First-principles data

Al(C2H5)Cl2 adsorbed on Al-terminated Ni2Al3(10-11); rev-vdW-DF2; ΔE_ZPE,ads: 0.01 eV; net atoms-in-molecules (AIM) charge of the adsorbate: -1.24 e; ΔΦ_ads at an area of 1.21 nm² per adsorbate: 0.27 eV; largest harmonic frequency of the adsorbed species: 2982 1/cm
NbB2 (niobium diboride) (P6/mmm, #191), Au_Nb center; RPBE on r²SCAN geometries (remark: not checked against measurements); dissolution energy of Au with elemental bulk Au and Nb as reference states: 5.28 eV
a Ga vacancy with added H near the interface of Al2O3 on GaN(0001), 3.4 Å into the GaN from interface 1, the Ga face, (0001), of GaN against Al2O3; HSE06 (remark: one site in one model); total spin moment in charge state +1: 1 Bohr magnetons; nearest-neighbor distance of the H atom, to N, charge state +1: 1.024 angstrom; IAO charge of the H atom, charge state +1: 0.30 e; Hirshfeld spin on the main spin-bearing atom, N, q = +1: 0.74 Bohr magnetons
hydroxylated (-111) face of monoclinic-phase HfO2 bearing 2.3 terminal and 2.3 bridging OH groups per square nanometer, surface Hf atom (bonded to 6 O, and to O of the adsorbate; 1.6 Å below the adsorbate-free surface's top heavy atom) beside the adsorbed product of the step O-H* + O-AlMe(OiPr)* → (O)2Al(OiPr)* + CH4 (earlier: AlMe2(OiPr) monomer binds at O-H and loses Me as CH4), coverage 0.76 × 10¹⁴ cm⁻²; r²SCAN+rVV10 (remark: the product may have lower forms); shortest Hf–O bond length: 2.02 angstrom; max. Hf-O bond distance: 2.23 angstrom; interatomic distance of the Hf-O bond (substrate to adsorbate): 2.41 angstrom
beta-silicon nitride, Ag_Si center, charge 0, spin 3/2, about Cs symmetry, nucleus: N with 2 Si at 1.67 to 1.68 Å and 1 Ag at 2.01 Å, 3.35 Å from the atom with the most spin, mean of 2 alike; PBEsol on HSE06 geometries; isotropic ¹⁴N hfcc: 4.87 MHz; ¹⁴N anisotropic hyperfine constant b (A∥ = a + 2b): 2.62 MHz; ¹⁴N quadrupole coupling constant e²qQ/h: -1.75 MHz; net unpaired spin inside the atomic Voronoi polyhedron: 0.281 electrons
the reaction CH2NCH2* → CH2NCH* + H* on Pt(111); r²SCAN+rVV10//rev-vdW-DF2 (remark: the same calculation in rev-vdW-DF2 missed its lab check); activation energy from the adsorbed reactant: 0.77 eV
HfB2 (hafnium diboride) (P6/mmm, #191), AlB2-type, (0001)[2-1-10] shear, other stress components relaxed; RPBE (remark: not checked against measurements); engineering shear strain γ_m corresponding to the stress maximum: 28 %
aqueous cleavage of the B-O bond of B(OH)F-OSi(OH)3 (a cluster model of borosilicate glass) by F⁻ with NH4⁺, microsolvated by 3 additional H2O, c(preassociated etchant) = 1 mol/L, associative path; LC-ωPBE-D3(BJ)/SMD//B3LYP-D4 (remark: this method missed its lab check; in ωB97M-V/SMD it lies below a neighboring minimum, so is no barrier from that side); Gibbs free energy change at 25 °C from the separated reactants to transition state 1 (B-F bond-forming step): 15.5 kJ mol⁻¹; Gibbs free energy of the second transition state (H transfer) relative to the separated reactants at 25 °C: 29.5 kJ mol⁻¹